compound & space group & functional & remark & result \\
\hline
Zn4Al3GaP4O4 & P1 & DFT-r2SCAN & - & hole eff. mass (directional harmonic avg.) 0.838 m_0; highest phonon frequency at q = 0 for the cell used in the calculation 642.2 cm-1; ΔH_mix relative to ZnGaPO (Pca21) and ZnAlPO (Pca21) 0.166 meV atom⁻¹ \\
MgCdZn3Se5 & R3m & vdW-DF-cx & - & hole eff. mass (directional harmonic avg.) 0.332 m_0 \\
CdSnO3 & Cmcm & N12 & - & hole eff. mass (directional harmonic avg.) 2.754 m_0 \\
CsLuSeTe & R3m & MS-B86bl & - & hole eff. mass (directional harmonic avg.) 0.381 m_0 \\
NaLi3Se2 & P-4m2 & WC & - & hole eff. mass (directional harmonic avg.) 0.664 m_0 \\
Ga4PAs2Sb & Pmm2 & DFT-r2SCAN & doubtful & hole eff. mass (directional harmonic avg.) 0.124 m_0 \\
CdBe3S2Te2 & Pm & DFT-r2SCAN & - & hole eff. mass (directional harmonic avg.) 0.333 m_0 \\
Mg3Hg2SSe4 & R3m & DFT-r2SCAN & - & hole eff. mass (directional harmonic avg.) 0.225 m_0 \\
NaAcTe2 & P6_3/mmc & MVS & - & hole eff. mass (directional harmonic avg.) 0.611 m_0 \\
NaLaIn2Cl6 & R3 & DFT-r2SCAN & - & hole eff. mass (directional harmonic avg.) 3.592 m_0 \\
Ag2NbAsO6 & P-1 & DFT-r2SCAN & - & hole eff. mass (directional harmonic avg.) 2.776 m_0 \\
Zn2SeTe & I-42d & DFT-PBEsol & - & hole eff. mass (directional harmonic avg.) 0.220 m_0; isotropic shear modulus μ (Hill approximation) 26.16 GPa; Young's modulus (Voigt–Reuss–Hill average) 68.11 GPa; total energy with respect to the P3m1 structure -20.86 meV atom⁻¹; ν_VRH 0.302 \\
SrCu2Te2 & I4/mmm & DFT-r2SCAN & - & hole eff. mass (directional harmonic avg.) 0.515 m_0 \\
In2Al3As3P2 & Imm2 & vdW-DF-cx & - & hole eff. mass (directional harmonic avg.) 0.213 m_0 \\
Sr4SSe3 & P4/mmm & DFT-PBEsol & - & hole eff. mass (directional harmonic avg.) 0.422 m_0; isotropic shear modulus μ (Hill approximation) 30.37 GPa; Young's modulus (Voigt–Reuss–Hill average) 74.97 GPa; stiffness matrix element C11 85.27 GPa; stiffness matrix element C12 40.17 GPa \\
YAgOS & R-3m & DFT-PBEsol & - & hole eff. mass (directional harmonic avg.) 1.324 m_0; isotropic shear modulus μ (Hill approximation) 45.30 GPa; Young's modulus (Voigt–Reuss–Hill average) 119.4 GPa; stiffness matrix element C11 162.1 GPa; stiffness matrix element C12 88.77 GPa \\
Ge2BiInTe5 & Cm & DFT-r2SCAN & - & hole eff. mass (directional harmonic avg.) 0.175 m_0 \\
Sr2MgTe3 & P-3m1 & DFT (LDA) & - & hole eff. mass (directional harmonic avg.) 0.294 m_0 \\
Cs2LiIrCl6 & Fm-3m & optB88-vdW & - & hole eff. mass (directional harmonic avg.) 2.405 m_0 \\
Hf2TiS5Se & Cm & TASK & - & hole eff. mass (directional harmonic avg.) 0.453 m_0 \\
ScSb3Se4Te2 & Pm & r2SCAN+D3(BJ) & - & hole eff. mass (directional harmonic avg.) 0.262 m_0 \\
K2NaLiS2 & P-4m2 & rMGGAC & doubtful & hole eff. mass (directional harmonic avg.) 1.520 m_0 \\
Ca2SbI & R-3m & revTPSS & - & hole eff. mass (directional harmonic avg.) 0.491 m_0 \\
B2CTe & I-42d & mTASK & - & hole eff. mass (directional harmonic avg.) 0.333 m_0 \\